Simulation summary

Formula, Symmetry, Method, Result
PdAu3Sn4, P2/c, r2SCAN meta-GGA, field gradient Vzz (Pd) 3.82 ×10²¹ V/m²; field gradient's asymmetry (Pd) 0.69; quadrupole coupling size (Pd) 60.9 MHz; highest NQR line (Pd) 17.0 MHz
BaPtGaSn2, I4mm, r2SCAN meta-GGA, nearest neighbours (Pt–Ga) 2.48 Å; nearest neighbours (Pt–Sn) 2.70 Å; nearest neighbours (Ba–Ga) 3.52 Å